First-principles data

Q: What does rev-vdW-DF2 give for an ordered monolayer of the amine C8H19N (R-NH2 → RNH2*, R = octyl) on clean Au(111) (remark: not checked against measurements; without the herringbone reconstruction; a small difference, which magnifies errors; at one density or more, not every molecule is bonded to the surface)?
A: The reaction energy per added molecule (on going from 3.92 to 4.58 per nm², negative if favourable) is -0.4 eV and the reaction energy per added molecule (on going from 4.58 to 5.49 per nm², negative if favourable) is -1.7 eV.

Task: estimate the PBEsol on HSE06 geometries result for the point defect Ir_Zr in baddeleyite (zirconia) (charge -2, spin 1/2, about C1 symmetry, nucleus: O with 3 Zr at 2.05 to 2.14 Å, 3.11 Å from the atom with the most spin) (remark: this charge is never the stable one).
Answer: isotropic ¹⁷O hyperfine coupling a -3.17 MHz, axial ¹⁷O hyperfine coupling b (A∥ = a + 2b) -1.03 MHz, quadrupole coupling eQVzz/h of ¹⁷O -0.80 MHz and net spin on the atom (in its Voronoi cell) 0.006 electrons

Q: What does r2SCAN+rVV10 give for a free-standing 1H-MoTe2 monolayer with one top-face Te monovacancy and a single He atom on the sheet?
A: The zero-point correction to the energy relative to the free gas (at the transition state for passing through) is 0.079 eV.

Task: estimate the HSE06 result for the F_N–V_Ga complex in hexagonal gallium nitride (in its lowest form at each charge) (remark: not checked against measurements).
Answer: change in formation energy at a hydrostatic volume change of -1.5% (charge -1, Fermi level at the valence band top) 82 meV, change in formation energy at a hydrostatic volume change of +1.5% (charge -1, Fermi level at the valence band top) -99 meV, change in formation energy at -2% biaxial strain in the (001) plane (charge -1, Fermi level at the valence band top) 65 meV, change in formation energy at +2% biaxial strain in the (001) plane (charge -1, Fermi level at the valence band top) -367 meV, change in formation energy at -1% strain under uniaxial stress along [100] in the most favourable orientation (charge -1, Fermi level at the valence band top) -18 meV and change in formation energy at +1% strain under uniaxial stress along [100] in the most favourable orientation (charge -1, Fermi level at the valence band top) -71 meV

Task: estimate the harmonic transition-state theory on r2SCAN+rVV10//rev-vdW-DF2 result for the reaction Rh(C2H4)2(acac)* → Rh(CH3C(O)CHC(CH2)O)(C2H4)2* + H* on Rh(211) precovered with 11.2 H per nm² (1.78 nm² cell, acac: acetylacetonate) (remark: the same calculation in rev-vdW-DF2 missed its lab check on clean surfaces' barriers; any barrier to entering the layer is left out; the slab's lower magnetic state isn't used; may be too fast, as any rise to the separated fragments isn't counted).
Answer: log10 of the reaction probability per collision from the gas (300 °C, if the layer doesn't block it) 0.0

Q: What does detailed balance with unit sticking on optB88-vdW//rev-vdW-DF2 give for SiCl3N(C(CH3)(NCH3))(CH3) adsorbed on Ni/Si-terminated NiSi(010) (axes b < a < c) (remark: the same calculation in rev-vdW-DF2 missed its lab check on binding energies; a lower, chelated state may have been missed)?
A: The log10 of the desorption rate constant in s⁻¹ (200 °C) is 1.9, the log10 of the desorption rate constant in s⁻¹ (300 °C) is 5.1 and the log10 of the desorption rate constant in s⁻¹ (400 °C) is 7.3.

Task: estimate the PBEsol (partly with r2SCAN force constants) + T-matrix and Boltzmann transport result for the point defect Ir_Si in β-silicon nitride (space group #176) (charge +1, no free-carrier scattering, 1e20 defects/cm³, averaged over directions) (remark: the same calculation in r2SCAN missed its lab check on dopants that give free carriers; the defect's scattering is probably a little low; this method makes the pure crystal's conductivity far too high).
Answer: lattice thermal conductivity at 300 K (with only the defect's force-constant change) 76.7 W/(m K)

Q: What does r2SCAN give for the point defect Pt_i in α-alumina (net spin 0 μB at charge 0 and 1 μB at charge -1, in a metastable form at charge 0) (remark: one charge is never the lowest (negative U); this method missed its lab check)?
A: The transition level above valence band (0/-1) is 5.40 eV and the transition level below conduction band (0/-1) is 1.75 eV.

Q: What does harmonic transition-state theory on optB88-vdW//rev-vdW-DF2 give for the reaction Ni(CH2CHCH2)(Cp)* + H* → Ni(Cp)* + CH3CHCH2* on Ni(111) (remark: the same calculation in rev-vdW-DF2 missed its lab check on barriers; the program warned about an electronic state; the path may rise further; only an estimate, as no saddle converged)?
A: The log10 of the forward rate constant in s⁻¹ (200 °C, per site at unit coverages) is 3.7, the log10 of the forward rate constant in s⁻¹ (300 °C, per site at unit coverages) is 5.2, the log10 of the forward rate constant in s⁻¹ (400 °C, per site at unit coverages) is 6.3 and the log10 of the backward rate constant in s⁻¹ (300 °C, per site at unit coverages) is -5.9.

Q: What does r2SCAN+rVV10 give for a cluster of 3 zinc atoms on hydroxylated monoclinic HfO2(-111) with terminal and bridging OH densities of 2.3 and 2.3 per nm² (lowest flat-lying form)?
A: The shortest Zn-Zn distance within the cluster is 2.54 Å, the shortest distance to a surface O atom is 2.16 Å, the net Bader charge on the cluster is 0.26 e, the net Hirshfeld spin moment on the cluster is 0.0 μB and the adhesion energy against the free cluster frozen in this shape (positive if bound) is 1.45 eV.

Task: estimate the PBE0-D3(BJ)/SMD//B3LYP-D4 result for the reaction of HF with Ge(OH)3–OSiH3 (model compound for oxidized SiGe) that cleaves the Ge–O linkage in aqueous solution (4 further explicit waters, etchant at 1 mol/L, an alternative to the lowest path found, associative path) (remark: this method missed its lab check).
Answer: Gibbs energy barrier at 25 °C (largest rise from the reactants or any minimum reached first) 39.1 kJ/mol

Task: estimate the RPBE//rev-vdW-DF2 result for the reaction SiH3N(C(CH3)(NCH(CH3)2))(CH(CH3)2)* → SiH2N(C(CH3)(NCH(CH3)2))(CH(CH3)2)* + H* on Co(0001) (remark: not checked against measurements; a lower, chelated state may have been missed).
Answer: reaction energy (each species adsorbed separately) -1.02 eV

Q: What does r2SCAN give for Ge on Si's site next to S on Si's site in diamond cubic Si (space group Fd-3m) (net spin 1 μB at charge +1 and 0 μB at charge 0) (remark: this method missed its lab check)?
A: The transition level above valence band (+1/0) is 0.61 eV and the transition level below conduction band (+1/0) is 0.16 eV.

Q: What does ωB97M-V/SMD//B3LYP-D4 give for the aqueous cleavage of the Si-O bond of Si(OH)2F-OSiH3 (a cluster model of SiO2) by H3PO4 (6 further explicit waters, etchant at 1 mol/L, associative path) (remark: this method missed its lab check)?
A: The electronic energy of the reactant complex relative to the separated reactants is -51.2 kJ/mol, the electronic energy of the first transition state relative to the separated reactants (Si-O forms) is -33.4 kJ/mol, the electronic energy of the first intermediate relative to the separated reactants (adduct) is -52.5 kJ/mol, the electronic energy of the second transition state relative to the separated reactants (H transfer) is -18.0 kJ/mol, the electronic energy of the second intermediate relative to the separated reactants (adduct) is -20.3 kJ/mol and the electronic energy of the third transition state relative to the separated reactants (Si-O breaks) is -13.0 kJ/mol.

Task: estimate the PBEsol ΔSCF on HSE06 geometries result for an N atom (bonded to 1 Si at 1.88 Å and 3 Ga at 1.91 to 1.97 Å; bonded to the added Si; 1.5 Å into the GaN from the interface at the Ga face (0001) of GaN) at a Ga dangling bond (backed by three N) with Si in place of the Ga (charge 0; 0.6 Å into the GaN from the interface at the Ga face (0001) of GaN) in a stack of SiO2 on polar GaN surfaces (remark: atoms' shifts narrowly missed their lab check; one small model of the interface).
Answer: core-level N 1s binding-energy shift (relative to the same atom without the defect) 0.13 eV, initial-state part of the N 1s shift (relative to the same atom without the defect) 0.22 eV and final-state (screening) part of the N 1s shift (relative to the same atom without the defect) -0.09 eV

Task: estimate the PBEsol on HSE06 geometries result for the Zn_Ga–V_O complex in beta-gallium oxide (space group #12) (charge 0, spin 1/2, on the O site with 3 Ga at a mean 1.91 Å and the Ga site with 6 O at a mean 2.00 Å, about C1 symmetry, nucleus: O with 3 Ga at 1.84 to 1.95 Å, 1.84 Å from the atom with the most spin) (remark: this charge is never the stable one).
Answer: isotropic ¹⁷O hyperfine coupling a -43.7 MHz, axial ¹⁷O hyperfine coupling b (A∥ = a + 2b) -8.55 MHz, quadrupole coupling eQVzz/h of ¹⁷O 6.64 MHz and net spin on the atom (in its Voronoi cell) 0.056 electrons

Q: What does HSE06 on r2SCAN geometries give for a Zn atom (bonded to 6 O; 3.85 Å from the defect) at an O vacancy (charge +2; the missing O was bonded to 3 Ga and 1 Zn; nearest metals Ga at 2.4 Å, Ga at 2.4 Å, Ga at 2.5 Å, Zn at 2.7 Å and Zn at 3.0 Å) in amorphous Ga-Zn oxide (Ga:Zn = 2:1) (remark: such values missed their lab check; a learned potential made the glass; includes a lasting rearrangement of the glass; the sign means little, as η is near 1)?
A: The quadrupole coupling C_Q of ⁶⁷Zn is 15.2 MHz.

Task: estimate the LAK on r2SCAN geometries result for an O atom (bonded to 3 In; 3.31 Å from the defect) at an O vacancy holding one H (charge -1; as H on metal; the missing O was bonded to 2 In and 1 Ga; nearest metals In at 1.6 Å, Ga at 1.8 Å, In at 2.2 Å, In at 3.5 Å and In at 3.5 Å) in amorphous In-Ga oxide (In:Ga = 2:1) (remark: such values missed their lab check; a learned potential made the glass; it may ionize in a larger cell; metals trap two of the electrons, and in HSE06 such forms are almost never as stable as charge +1).
Answer: quadrupole coupling C_Q of ¹⁷O 2.89 MHz

Q: What does LAK on r2SCAN geometries give for a Zn atom (bonded to 4 O; 3.82 Å from the defect) at an O vacancy holding one H (charge -1; as H on metal; the missing O was bonded to 1 Ga and 3 Zn; nearest metals Zn at 1.8 Å, Zn at 1.9 Å, Ga at 2.3 Å, Zn at 2.4 Å and Zn at 3.3 Å) in amorphous Ga-Zn oxide (Ga:Zn = 1:2) (remark: such values missed their lab check; a learned potential made the glass; metals trap two of the electrons, and in HSE06 such forms are almost never as stable as charge +1; includes a lasting rearrangement of the glass)?
A: The quadrupole coupling C_Q of ⁶⁷Zn is 25.6 MHz.

Task: estimate the DD-PBE0 on HSE06 geometries result for the Ca_Y–N_O complex in cubic yttrium oxide (space group #206) (charge -1, spin 1/2, on the Y site with 6 O at a mean 2.28 Å, about C1 symmetry, nucleus: O with 3 Y at 2.21 to 2.27 Å and 1 Ca at 2.38 Å, 3.05 Å from the atom with the most spin).
Answer: isotropic ¹⁷O hyperfine coupling a -3.89 MHz, axial ¹⁷O hyperfine coupling b (A∥ = a + 2b) -2.70 MHz, quadrupole coupling eQVzz/h of ¹⁷O -1.15 MHz and net spin on the atom (in its Voronoi cell) 0.015 electrons

Task: estimate the r2SCAN+rVV10 result for the reaction S-S + HCl → S-Cl + H-S of one molecule with one S-S bond in a-GeS2 (at one 2.05 Å bond picked for a low transition state, with the attacked S bonded to 1 S and 1 Ge, and the leaving S to 1 S and 1 Ge at an angle of 100° to the bond) (remark: this method missed its lab check on reaction energies; a learned potential made the glass; the attacked bond doesn't fully break).
Answer: free energy of reaction (each gas at 1 bar, 25 °C) 1.45 eV, free energy of reaction (each gas at 1 bar, 400 °C) 2.00 eV and free energy of reaction (each gas at 1 bar, 900 °C) 2.70 eV

Q: What does TASK on r2SCAN geometries give for InAlP2 (P-4m2) with 3.12% of the P sites occupied by S (6.8×10²⁰ cm⁻³) (ordered alloy, periodic array of neutral dopants, at the undoped r2SCAN lattice, no spin-orbit coupling) (remark: not checked against measurements)?
A: The number of free electrons per dopant is 1.

Task: estimate the PBEsol on rescaled r2SCAN geometries result for F at a vacancy trap on the C sublattice of Ta2AlC (space group #194) (F next to 3 Ta and 3 Al) (remark: not checked against measurements; a site further from the vacancy may bind it more).
Answer: binding energy of interstitial F to the vacancy (positive if they attract, without zero-point energy) -0.78 eV and binding energy of interstitial F to the vacancy (positive if they attract, with zero-point energy from r2SCAN) -0.81 eV

Q: What does r2SCAN ΔSCF give for a Ga atom (neighbours O at 1.81, 1.86 and 1.91 Å; H at 1.54 Å; nearest metal Ga at 2.95 Å; 1.54 Å from the defect) at an O vacancy with one H 3.2 Å away (charge -1; as H on metal; the missing O was bonded to 1 In and 2 Ga; the metals nearest to the vacant site are In at 1.7 Å, Ga at 1.7 Å, Ga at 2.2 Å, Ga at 2.6 Å and Ga at 3.5 Å) in amorphous ternary oxide containing indium and gallium in a mole ratio of 1 to 1 (remark: not checked against measurements; a learned potential made the glass; metals trap two of the electrons, and in HSE06 such forms are almost never as stable as charge +1; includes a lasting rearrangement of the glass; without the cell's charged background, about 0.2 eV higher per unit of positive charge)?
A: The core-level Ga 2p binding-energy shift (relative to its element's mean in the defect-free film) is -0.40 eV.

Task: estimate the transition-state theory on RPBE with PBEsol's prefactor result for one adsorbed Ge atom on an Ru(10-10) substrate (remark: the same calculation in r2SCAN+rVV10 missed its lab check on barriers; the program warned about an electronic state; the slab's magnetism may be an artefact).
Answer: rate per path of hopping in the second easiest direction (25 °C) 6e-05 s⁻¹, rate per path of hopping in the second easiest direction (100 °C) 0.13 s⁻¹, rate per path of hopping in the second easiest direction (250 °C) 870 s⁻¹ and rate per path of hopping in the second easiest direction (400 °C) 110000 s⁻¹

Q: What does r2SCAN give for an O atom (bonded to 1 In, 1 Ga and 1 Zn; 3.02 Å from the defect) at interstitial H (charge +1; as a hydroxyl; nearest metals Zn at 2.3 Å, Zn at 2.4 Å, Ga at 2.4 Å, Ga at 2.5 Å and In at 3.0 Å) in amorphous mixed oxide of indium, gallium and zinc in the atomic proportions 2:3:1 (remark: not checked against measurements; a learned potential made the glass; without the cell's charged background, about 0.2 eV higher per unit of positive charge; with the core hole its sign may differ)?
A: The initial-state O 1s binding-energy shift (relative to its element's mean in the defect-free film) is -0.18 eV and the initial-state O 1s binding-energy shift (relative to the same atom without the defect) is 0.06 eV.

Q: What does TASK give for (V_O + H) near the interface of monolayer WS2 with an overlying amorphous HfO2 film (1.1 Å into the amorphous HfO2 from interface 1) (remark: one site in one model; shallow levels aren't counted; the passivant doesn't stay bonded at the defect; includes a wider rearrangement of the stack)?
A: The stable charge across the gap of monolayer WS2 is 3 e.

Q: What does rev-vdW-DF2//r2SCAN+rVV10 give for the etch step (*C)2(*CH)CH + Br(g) → (*C)2(*CH)C• + HBr(g) (Br• taking H) on H-saturated diamond(100)-(2×1) dimer rows, one H per dimer atom (1.01 nm² cell) (remark: r2SCAN+rVV10 missed its lab check on barriers; no saddle was found; semilocal DFT tends to lower or remove radicals' barriers; the gas has taken charge in one state, which semilocal DFT tends to put too low)?
A: The activation barrier (from the adsorbed state) is 1.46 eV.

Q: What does DD-RSH-CAM give for the point defect Au_Al in ScAl7N8 (space group #8) (an ordered alloy, on the 2a site with 4 N neighbours at a mean 1.91 Å) (remark: a further charge may be stable)?
A: The lowest stable charge is -2 e.

Q: What does LC-ωPBE-D3(BJ)/SMD//B3LYP-D4 give for the aqueous cleavage of the Si-O bond of Si(CH3)2-O in the ring Si(CH3)2O(SiH2O)3 (a cluster model of a low-k organosilicate) by F⁻ (3 further explicit waters, etchant at 1 mol/L, associative path) (remark: this method missed its lab check; the change with temperature is unreliable)?
A: The log10 of the Eyring rate per bond in s⁻¹ (80 °C, 1 mol/L of etchant) is -2.2.

Q: What does transition-state theory on HSE06-D3(BJ)//r2SCAN+rVV10 give for the reaction AsCl3(g) → AsCl2* + Cl* (dissociative adsorption) at the two atoms of one dimer (bare Ge and bare Ge) on otherwise hydrogen-covered germanium (001)-(2×1) surface (2.56 nm² cell) (remark: r2SCAN+rVV10 missed its lab check on barriers; a barrierless path may exist)?
A: The log10 of the rate constant of crossing the barrier in s⁻¹ (from the adsorbed state, 300 °C) is 11.6, the log10 of the rate constant of crossing the barrier in s⁻¹ (from the adsorbed state, 400 °C) is 11.7 and the log10 of the rate constant of crossing the barrier in s⁻¹ (from the adsorbed state, 500 °C) is 11.8.

Q: What does HSE06-D3(BJ)//r2SCAN+rVV10 give for the reaction F* + H* → HF(g) (recombinative desorption) at the two atoms of one dimer (Si-F and Ge-H) on otherwise Cl-covered Si(001)-2×1 (2.36 nm² cell) (remark: r2SCAN+rVV10 missed its lab check on barriers)?
A: The activation barrier is 2.45 eV, the reverse barrier (from the adsorbed products) is 0.12 eV and the overall barrier (largest rise from any state to a later one, desorption included) is 2.65 eV.